According to LDA on r2SCAN+rVV10 geometries, an unsupported (001) nanosheet comprising 6 cationic layers of t-HfO$_2$ (P42/nmc) (hkl for a 3.6 × 3.6 × 5.2 Å cell, 2 O_ads (peroxo) per 25 Å² cell per side) (remark: not checked against measurements) has a polymorph energy of the bulk from which the slab was cut, measured from the monoclinic (P21/c) bulk of 114.6 meV per cation.

At the r2SCAN+rVV10 level, a free-standing (001) slab of polar orthorhombic (Pca21) ZrO$_2$ with 2 cation layers (polar along c, 2 O removed from each face per 27 Å² cell and 2 F added per O removed, polarity labels refer to the as-cut slab) (remark: not checked against measurements) shows a polymorph energy of the bulk from which the slab was cut, measured from the monoclinic (P21/c) bulk of 34.8 meV per cation.